Within DFT-r2SCAN, Mn2BiSb (manganese bismuth antimonide) (P-6m2) is found to have a heat of formation of -0.14 eV per atom.

intermetallic VMoPd6 (P63/mmc) was studied in DFT-r2SCAN, where its heat of formation equals -0.13 eV per atom.

Within DFT-r2SCAN, Ba2Sr(PO4)2 (R-3m) is found to have a heat of formation of -3.15 eV per atom.

LiAl(CN2)2 (C2/m) was studied in DFT-HSE06, where its heat of formation equals -0.51 eV per atom.

Within r2SCAN0, Li2SiO3 (Cc) is found to have a heat of formation of -2.75 eV per atom. In the lab, Li2SiO3 (Cmc21) shows a formation enthalpy of -1648.5 kJ/mol (298 K).

TlB2F7 (P-6m2) was studied in r2SCAN0, where its heat of formation equals -2.96 eV per atom.

HfSnO4 (hafnium tin oxide) (P2/c) was studied in r2SCANh, where its heat of formation equals -2.82 eV per atom.

Within DFT-r2SCAN, Rb2NbF6 (rubidium niobium fluoride) (P-3m1) is found to have a heat of formation of -3.27 eV per atom.

Within r2SCAN+U, double perovskite Ba2MnReO6 is found to have a heat of formation of -2.60 eV per atom.

Within HSEsol, Sr3BiO3Br3 (R3m) is found to have a heat of formation of -2.34 eV per atom.

Within r2SCAN+U+rVV10, Cs2NbVBr6 (cesium niobium vanadium bromide) (P-3m1) is found to have a heat of formation of -1.49 eV per atom.

Within r2SCAN+U, ZnCo3Fe8O16 (zinc cobalt iron oxide) (P-4m2) is found to have a heat of formation of -1.62 eV per atom.

LaEuY3N5 (lanthanum europium yttrium nitride) (R3m) was studied in DFT-r2SCAN, where its heat of formation equals -1.67 eV per atom.

Fe(OH)Cl (Pc) was studied in r2SCAN+rVV10, where its heat of formation equals -1.17 eV per atom.

MgC2O4 (P21/c) was studied in DFT-PBE, where its heat of formation equals -1.65 eV per atom. In experiments on MgC2O4 (phase not stated), the formation enthalpy is -1269 kJ/mol (298 K).

ThIrPN (P4/nmm) (no spin) was studied in DFT-r2SCAN, where its heat of formation equals -1.43 eV per atom.

Within r2SCAN+U, Sr2MnNF5 (C2/m) is found to have a heat of formation of -3.00 eV per atom.

intermetallic Na2HgPb (P63/mmc) was studied in DFT-r2SCAN, where its heat of formation equals -0.25 eV per atom.

Within r2SCAN+rVV10, RbRu3O6 (rubidium ruthenium oxide) (P-1) is found to have a heat of formation of -1.26 eV per atom.

Within DFT-PBE, NaTl2MoF6 (sodium thallium molybdenum fluoride) (Fm-3m) is found to have a heat of formation of -2.21 eV per atom.

Within r2SCAN+rVV10, AgBiOS (Pcca) is found to have a heat of formation of -0.76 eV per atom.

Rb2NaRhF6 (rubidium sodium rhodium fluoride) (Fm-3m) was studied in DFT-r2SCAN, where its heat of formation equals -2.66 eV per atom.

BaFeON (Cmce) was studied in DFT-r2SCAN, where its heat of formation equals -1.42 eV per atom.

Li9MoTc7O32 (lithium molybdenum technetium oxide) (Cm) was studied in DFT-r2SCAN, where its heat of formation equals -1.83 eV per atom.